Simulation summary

HSE06 on r2SCAN geometries predicts that an In atom (bonded to 6 O; to 5 O without the defect; 2.88 Å from the defect) at interstitial H (charge -1; as a hydroxyl; nearest metals Zn at 2.4 Å, In at 2.6 Å, In at 2.6 Å, In at 2.7 Å and In at 2.9 Å) in amorphous In-Zn mixed oxide with a molar In-to-Zn ratio of 5:1 (remark: such values missed their lab check, which had only other elements; a learned potential made the glass; metals trap two of the electrons, and in HSE06 such forms are almost never as stable as charge +1; includes a lasting rearrangement of the glass) has a ¹¹⁵In nuclear quadrupole coupling constant (C_Q) of 163 MHz.
HSE06 on r2SCAN geometries predicts that an In atom (bonded to 6 O; 3.80 Å from the defect) at an O vacancy holding one H (charge +1; as H on metal; the missing O was bonded to 2 In, 1 Ga and 1 Zn; nearest metals Ga at 1.6 Å, Zn at 2.1 Å, In at 2.4 Å, In at 2.5 Å and Ga at 3.2 Å) in amorphous InGaZnO_x (In/Ga/Zn molar ratio 4/1/1) (remark: such values missed their lab check, which had only other elements; a learned potential made the glass) has a ¹¹⁵In nuclear quadrupole coupling constant (C_Q) of 169 MHz.
LAK on r2SCAN geometries predicts that an In atom (neighbours O at 2.06, 2.08 and 2.14 Å; H at 1.82 Å; nearest metal In at 3.33 Å; 1.82 Å from the defect) at an O vacancy holding two H (charge 0; as two H on metals; the missing O was bonded to 3 In; nearest metals In at 2.2 Å, In at 2.3 Å, In at 2.4 Å, In at 3.2 Å and In at 3.2 Å) in In2O3 in the amorphous phase (remark: such values missed their lab check, which had only other elements; a learned potential made the glass; the sign means little, as η is near 1) has a ¹¹⁵In nuclear quadrupole coupling constant (C_Q) of -265 MHz and a quadrupolar asymmetry of 0.91.
r2SCAN predicts that an In atom (bonded to 6 O at 2.03 to 2.54 Å) in amorphous In-Ga-Zn oxide (In:Ga:Zn = 3:2:1) (defect-free, quenched sample 7) (remark: such values missed their lab check, which had only other elements; a learned potential made the glass; the sign means little, as η is near 1) has a ¹¹⁵In nuclear quadrupole coupling constant (C_Q) of 178 MHz and a quadrupolar asymmetry of 0.93.
HSE06 on r2SCAN geometries gives an In atom (bonded to 6 O; 3.69 Å from the defect) at two interstitial H from a split H2 (charge 0; as one H on metal and a hydroxyl; the metals nearest to either H are Zn at 1.7 Å, Zn at 1.8 Å, Zn at 2.2 Å, In at 2.6 Å and In at 2.8 Å) in amorphous InGaZnO_x (In/Ga/Zn molar ratio 2/1/3) (remark: such values missed their lab check, which had only other elements; a learned potential made the glass; the sign means little, as η is near 1) a ¹¹⁵In nuclear quadrupole coupling constant (C_Q) of 96 MHz.
HSE06 on r2SCAN geometries gives an In atom (bonded to 6 O; 2.61 Å from the defect) at interstitial H (charge +1; as a hydroxyl; nearest metals Ga at 2.4 Å, Ga at 2.5 Å, In at 2.6 Å, In at 2.6 Å and In at 2.7 Å) in amorphous In-Ga mixed oxide with a molar In-to-Ga ratio of 1:1 (remark: such values missed their lab check, which had only other elements; a learned potential made the glass; the sign means little, as η is near 1) a ¹¹⁵In nuclear quadrupole coupling constant (C_Q) of -267 MHz.
r2SCAN predicts that an In atom (bonded to 5 O; 3.51 Å from the defect) at an O vacancy holding two H (charge 0; as two H on metals; the missing O was bonded to 1 In and 2 Zn; nearest metals Zn at 2.0 Å, In at 2.1 Å, Zn at 2.3 Å, In at 3.4 Å and In at 3.4 Å) in amorphous In-Zn oxide (In:Zn = 2:1) (remark: such values missed their lab check, which had only other elements; a learned potential made the glass) has a ¹¹⁵In nuclear quadrupole coupling constant (C_Q) of -232 MHz and a quadrupolar asymmetry of 0.86.
HSE06 on r2SCAN geometries predicts that an In atom (bonded to 6 O; 3.72 Å from the defect) at interstitial H (charge -1; as H on metal; nearest metals In at 1.8 Å, In at 3.0 Å, Ga at 3.1 Å, Ga at 3.2 Å and Ga at 3.2 Å) in amorphous InGaZnO_x (In/Ga/Zn molar ratio 1/4/1) (remark: such values missed their lab check, which had only other elements; a learned potential made the glass; usually not the lowest form at this charge; includes a lasting rearrangement of the glass) has a ¹¹⁵In nuclear quadrupole coupling constant (C_Q) of -141 MHz.
HSE06 on r2SCAN geometries gives an In atom (bonded to 4 O; 3.68 Å from the defect) at an O vacancy holding one H (charge +1; as H on metal; the missing O was bonded to 1 In and 3 Zn; nearest metals Zn at 1.7 Å, In at 1.9 Å, Zn at 2.2 Å, Zn at 2.7 Å and In at 3.3 Å) in amorphous In-Zn mixed oxide with a molar In-to-Zn ratio of 1:2 (remark: such values missed their lab check, which had only other elements; a learned potential made the glass; the sign means little, as η is near 1) a ¹¹⁵In nuclear quadrupole coupling constant (C_Q) of 182 MHz.
HSE06 on r2SCAN geometries gives an In atom (with a share of the trapped electrons; neighbours O at 2.06, 2.13 and 2.15 Å; nearest metal In at 2.84 Å; 3.14 Å from the defect) at interstitial H (charge -1; as a hydroxyl; nearest metals Zn at 2.5 Å, Zn at 2.6 Å, In at 2.7 Å, In at 2.8 Å and In at 3.1 Å) in amorphous InGaZnO_x (In/Ga/Zn molar ratio 1/3/6) (remark: such values missed their lab check, which had only other elements; a learned potential made the glass; metals trap two of the electrons, and in HSE06 such forms are almost never as stable as charge +1) a ¹¹⁵In nuclear quadrupole coupling constant (C_Q) of 339 MHz and a quadrupolar asymmetry of 0.15.
LAK on r2SCAN geometries gives an In atom (bonded to 6 O; 2.69 Å from the defect) at two interstitial H from a split H2 (charge 0; as one H on metal and a hydroxyl; the metals nearest to either H are In at 1.7 Å, Ga at 2.5 Å, In at 2.7 Å, In at 2.8 Å and In at 3.0 Å) in amorphous In-Ga oxide (In:Ga = 2:1) (remark: such values missed their lab check, which had only other elements; a learned potential made the glass) a ¹¹⁵In nuclear quadrupole coupling constant (C_Q) of 157 MHz.
r2SCAN gives an In atom (bonded to 5 O at 2.06 to 2.41 Å) in amorphous In-Ga mixed oxide with a molar In-to-Ga ratio of 1:5 (quenched structure 4, no defects) (remark: such values missed their lab check, which had only other elements; a learned potential made the glass) a ¹¹⁵In nuclear quadrupole coupling constant (C_Q) of 137 MHz and a quadrupolar asymmetry of 0.71.
r2SCAN predicts that an In atom (bonded to 5 O at 2.02 to 2.27 Å) in amorphous In-Ga mixed oxide with a molar In-to-Ga ratio of 3:1 (quenched structure 6, no defects) (remark: such values missed their lab check, which had only other elements; a learned potential made the glass) has a ¹¹⁵In nuclear quadrupole coupling constant (C_Q) of -287 MHz and a quadrupolar asymmetry of 0.41.
HSE06 on r2SCAN geometries predicts that an In atom (neighbours O at 2.06, 2.09, 2.13, 2.16 and 2.23 Å; nearest metal In at 3.20 Å; 2.72 Å from the defect) at interstitial H (charge +1; as a hydroxyl; nearest metals In at 2.7 Å, In at 2.7 Å, In at 2.7 Å, In at 3.2 Å and In at 3.2 Å) in amorphous InGaZnO_x (In/Ga/Zn molar ratio 10/1/1) (remark: such values missed their lab check, which had only other elements; a learned potential made the glass; the structure isn't a minimum in HSE06; the sign means little, as η is near 1) has a ¹¹⁵In nuclear quadrupole coupling constant (C_Q) of -203 MHz and a quadrupolar asymmetry of 0.96.
r2SCAN gives an In atom (bonded to 5 O; to 6 O without the defect; 2.57 Å from the defect) at an O vacancy (charge +2; the missing O was bonded to 1 In and 2 Ga; nearest metals Ga at 2.0 Å, In at 2.6 Å, Zn at 2.8 Å, Ga at 2.8 Å and Ga at 3.2 Å) in low-density non-crystalline InGaZnO4 (mass density 5.24 g/cm³) (remark: such values missed their lab check, which had only other elements; a learned potential made the glass; includes a lasting rearrangement of the glass) a ¹¹⁵In nuclear quadrupole coupling constant (C_Q) of 159 MHz and a quadrupolar asymmetry of 0.36.
LAK on r2SCAN geometries predicts that an In atom (bonded to 5 O; to 6 O without the defect; 2.93 Å from the defect) at interstitial H (charge -1; as H on metal; nearest metals In at 1.8 Å, In at 2.0 Å, Zn at 2.5 Å, Zn at 2.7 Å and In at 2.9 Å) in amorphous In-Ga-Zn oxide (In:Ga:Zn = 5:1:3) (remark: such values missed their lab check, which had only other elements; a learned potential made the glass; usually not the lowest form at this charge) has a ¹¹⁵In nuclear quadrupole coupling constant (C_Q) of -263 MHz.
LAK on r2SCAN geometries predicts that an In atom (neighbours O at 2.04, 2.06, 2.18, 2.19 and 2.22 Å; nearest metal Zn at 3.12 Å; 2.68 Å from the defect) at interstitial H (charge +1; as a hydroxyl; nearest metals Zn at 2.5 Å, In at 2.7 Å, Zn at 2.7 Å, In at 2.8 Å and In at 3.5 Å) in amorphous In-Ga-Zn oxide (In:Ga:Zn = 2:1:2) (remark: such values missed their lab check, which had only other elements; a learned potential made the glass; includes a lasting rearrangement of the glass) has a ¹¹⁵In nuclear quadrupole coupling constant (C_Q) of -221 MHz and a quadrupolar asymmetry of 0.27.
r2SCAN gives an In atom (bonded to 5 O; to 6 O without the defect; 2.66 Å from the defect) at an O vacancy with one H 2.1 Å away (charge -1; as H on metal; the missing O was bonded to 2 In and 2 Zn; the metals nearest to the vacant site are In at 1.4 Å, Zn at 2.2 Å, Zn at 2.6 Å, Zn at 2.7 Å and In at 2.7 Å) in amorphous InGaZnO_x (In/Ga/Zn molar ratio 5/1/6) (remark: such values missed their lab check, which had only other elements; a learned potential made the glass; the structure isn't a minimum in HSE06; it may ionize in a larger cell; metals trap two of the electrons, and in HSE06 such forms are almost never as stable as charge +1; the sign means little, as η is near 1) a ¹¹⁵In nuclear quadrupole coupling constant (C_Q) of -212 MHz and a quadrupolar asymmetry of 0.93.
HSE06 on r2SCAN geometries gives an In atom (with a share of the trapped electrons; neighbours O at 2.09, 2.14 and 2.19 Å; nearest metal Ga at 3.04 Å; 4.76 Å from the defect) at an O vacancy holding one H (charge -1; as H on metal; the missing O was bonded to 1 In and 2 Zn; nearest metals Zn at 1.8 Å, Zn at 2.0 Å, In at 2.1 Å, In at 3.3 Å and Ga at 3.4 Å) in amorphous InGaZnO_x (In/Ga/Zn molar ratio 3/1/2) (remark: such values missed their lab check, which had only other elements; a learned potential made the glass; it may ionize in a larger cell; metals trap two of the electrons, and in HSE06 such forms are almost never as stable as charge +1) a ¹¹⁵In nuclear quadrupole coupling constant (C_Q) of -293 MHz and a quadrupolar asymmetry of 0.55.
HSE06 on r2SCAN geometries gives an In atom (bonded to 6 O at 2.02 to 2.43 Å) in amorphous In-Ga mixed oxide with a molar In-to-Ga ratio of 1:2 (quenched structure 3, no defects) (remark: such values missed their lab check, which had only other elements; a learned potential made the glass) a ¹¹⁵In nuclear quadrupole coupling constant (C_Q) of -241 MHz.
LAK on r2SCAN geometries gives an In atom (bonded to 4 O; 2.95 Å from the defect) at interstitial H (charge -1; as H on metal; nearest metals In at 1.9 Å, In at 2.2 Å, Ga at 2.8 Å, Zn at 2.9 Å and In at 2.9 Å) in amorphous In-Ga-Zn oxide (In:Ga:Zn = 3:1:1) (remark: such values missed their lab check, which had only other elements; a learned potential made the glass; usually not the lowest form at this charge) a ¹¹⁵In nuclear quadrupole coupling constant (C_Q) of 202 MHz.
LAK on r2SCAN geometries gives an In atom (bonded to 7 O; 3.93 Å from the defect) at an O vacancy holding one H (charge +1; as H on metal; the missing O was bonded to 3 In and 1 Zn; nearest metals In at 2.0 Å, Zn at 2.0 Å, In at 2.3 Å, In at 2.4 Å and Ga at 3.2 Å) in amorphous In-Ga-Zn oxide (In:Ga:Zn = 2:1:1) (remark: such values missed their lab check, which had only other elements; a learned potential made the glass) a ¹¹⁵In nuclear quadrupole coupling constant (C_Q) of 237 MHz.
HSE06 on r2SCAN geometries gives an In atom (bonded to 5 O; 2.73 Å from the defect) at an O vacancy holding two H (charge +2; as one H on metal and a hydroxyl; the missing O was bonded to 2 In, 1 Ga and 1 Zn; nearest metals Zn at 2.0 Å, In at 2.2 Å, In at 2.3 Å, Ga at 2.5 Å and In at 3.4 Å) in amorphous InGaZnO_x (In/Ga/Zn molar ratio 1/2/1) (remark: such values missed their lab check, which had only other elements; a learned potential made the glass) a ¹¹⁵In nuclear quadrupole coupling constant (C_Q) of 99 MHz.
HSE06 on r2SCAN geometries gives an In atom (bonded to 6 O at 2.10 to 2.30 Å) in amorphous In-Ga-Zn oxide (In:Ga:Zn = 2:3:1) (defect-free, quenched sample 8) (remark: such values missed their lab check, which had only other elements; a learned potential made the glass) a ¹¹⁵In nuclear quadrupole coupling constant (C_Q) of -153 MHz.